DFT results

GGA-PBE predicts that Zr3O (space group P6322) has a density of states within about 0.2 eV of the Fermi level of 0.696 states/eV per atom.
PET-MAD-S 1.6 (machine-learned potential) gives HfGeSi4N8 (space group R3m) an elastic constant C44 of 180.2 GPa.